r²SCAN+U, with HSE06's ε∞ predicts that La2Gd2Cu2MnO10 (space group No. 14) has a static permittivity of 23.9. PBE0 predicts that m-hafnium oxide has a static permittivity of 16.8. Measurements on HfO2 (P21/c) find a static permittivity of 17 (monoclinic).